First-principles data

formula & symmetry & system & observed & method & remark & result \\
\hline
orthorhombic Mg$_{3}$SiO$_{4}$F$_{2}$ & Pnma & - & - & r2SCAN & - & single-axis rms displacement u$_{rms}$ (Mg, 298 K) 0.072 angstrom; single-axis rms displacement u$_{rms}$ (Si, 298 K) 0.060 angstrom; single-axis rms displacement u$_{rms}$ (O, 298 K) 0.072 angstrom; single-axis rms displacement u$_{rms}$ (F, 298 K) 0.086 angstrom \\
monoclinic C$_{6}$H$_{3}$KN$_{2}$O$_{4}$ & Cc & - & - & r²SCAN+rVV10 and r²SCAN & - & frequency of the strongest IR mode 354 cm-1; IR intensity of the most intense mode 2618 km/mol; sum of IR intensities 15299 km/mol; ω$_{LO}$,max 3210 cm-1 \\
hexagonal Sr$_{4}$OI$_{6}$ & P6$_{3}$mc & - & - & r²SCAN and r²SCAN+rVV10 & signs depend on the cell's orientation & r$_{51}$ -0.82 pm/V; r$_{13}$ -0.40 pm/V; r$_{33}$ -0.04 pm/V \\
perovskite NaSbO$_{3}$ & - & - & - & r2SCAN & - & frequency of the highest phonon mode 825 cm-1; highest LO phonon frequency at Γ 825 cm-1; DOS-weighted average phonon frequency ω$_{av}$ 356 cm-1; Debye temperature from the mean phonon frequency 683 K; largest gap in the phonon spectrum 85 cm-1; ZPE 66.2 meV per atom \\
LiSbS2 & C2/c & - & - & r2SCAN & - & frequency of the highest phonon mode 343 cm-1; highest LO phonon frequency at Γ 337 cm-1; DOS-weighted average phonon frequency ω$_{av}$ 165 cm-1; Debye temperature from the mean phonon frequency 317 K; largest gap in the phonon spectrum 0 cm-1; ZPE 30.8 meV per atom \\
spinel Co$_{2}$ZnO$_{4}$ & - & - & - & r²SCAN+U & - & ω$_{LO}$,max 724 cm-1 \\
BaTa2O6 & Pbam & - & - & r2SCAN & - & percent a-axis strain at 1% volumetric strain 0.12; relative change in lattice constant b (%) for a volume expansion of 1% 0.70; percentage change in lattice constant c for a volume change of 1% 0.18 \\
BaAu2SnS4 & C2221 & holes & - & HSE06 + SOC & - & thermopower S with 1e+18 carriers/cm³ at room temperature 408 μV/K; thermopower S with 1e+19 carriers/cm³ at room temperature 217 μV/K; thermopower S with 1e+20 carriers/cm³ at room temperature 69 μV/K \\
cubic NiCo$_{3}$ & Pm-3m & - & - & PBEsol & - & room-temperature resistivity 2.0 uOhm cm \\
orthorhombic HgNO$_{3}$I & Pnma & electrons in the conduction band & - & HSE06 + SOC & - & thermopower S with 1e+18 carriers/cm³ at 600 K -673 μV/K; thermopower S with 1e+19 carriers/cm³ at 600 K -475 μV/K; thermopower S with 1e+20 carriers/cm³ at 600 K -279 μV/K; thermopower S with 1e+21 carriers/cm³ at 600 K -95 μV/K \\
rhombohedral CuNO$_{3}$ & R-3c & - & - & r2SCAN & - & single-axis rms displacement u$_{rms}$ (Cu, 0 K) 0.052 angstrom; single-axis rms displacement u$_{rms}$ (N, 0 K) 0.056 angstrom; single-axis rms displacement u$_{rms}$ (O, 0 K) 0.066 angstrom \\
ZnO & P3m1 & - & ZnO (wurtzite, P63mc): zone-centre LO phonon 574 cm⁻¹ (A1, bulk, Raman) & r2SCAN & - & ω$_{LO}$,max 564 cm-1 \\
tetragonal GaAgGeSe$_{4}$ & I-4 & p-type carriers & - & r²SCAN + SOC & - & thermopower S with 1e+18 carriers/cm³ at 900 K 803 μV/K; thermopower S with 1e+19 carriers/cm³ at 900 K 604 μV/K; thermopower S with 1e+20 carriers/cm³ at 900 K 406 μV/K; thermopower S with 1e+21 carriers/cm³ at 900 K 208 μV/K \\
Ba4InIrO8 & Cmmm & - & - & r²SCAN and HSE06 & - & static k value 20.3 \\
rhombohedral Ru$_{3}$Nb$_{2}$Ge$_{2}$ & R3m & - & - & r2SCAN & - & electronic dielectric constant 27.5; vibrational part of the static dielectric constant 28.4; refractive index 5.24; n$_{max}$ − n$_{min}$ 0.108; electronic zero-frequency reflectivity R(0) 0.462; electronic contribution to the polarizability 23.8 Å³ per formula unit \\
trigonal Cd$_{2}$RuC$_{6}$N$_{6}$ & P-31m & - & - & HSE06 & - & electronic dielectric constant 3.44; refractive index 1.85; n$_{max}$ − n$_{min}$ 0.125; electronic zero-frequency reflectivity R(0) 0.090; electronic contribution to the polarizability 24.8 Å³ per formula unit \\